Simulation summary

optPBE-vdW predicts that Sr2Cu3AgTe4 [C222] (remark: doubtful: the cell and its end members may not have kept one structure) has an excess enthalpy over a mechanical mixture of I4/mmm SrAg2Te2 and I4/mmm SrCu2Te2 of 15.92 meV/atom.